{"compound": "rhombohedral W6SrS8", "space_group": "R-3", "method": "r²SCAN", "interband ε2 (3 eV)": 11, "interband ε2 (5 eV)": 9.5}
{"compound": "hexagonal Ga3Y", "space_group": "P63/mmc", "method": "r²SCAN", "permittivity at 633 nm (ε1)": -7.4, "permittivity at 633 nm (ε2)": 41}
{"compound": "triclinic C5H7N3O2", "space_group": "P-1", "method": "r²SCAN+rVV10", "mean Bader charge (C) [e]": 0.66, "mean Bader charge (H) [e]": 0.10, "mean Bader charge (O) [e]": -1.19, "mean Bader charge (N) [e]": -0.53}
{"compound": "LaY4Te5", "space_group": "Immm", "method": "r²SCAN+rVV10", "reflectance (450 nm) [%]": 10, "reflectance (550 nm) [%]": 23, "reflectance (633 nm) [%]": 42, "reflectance (650 nm) [%]": 45}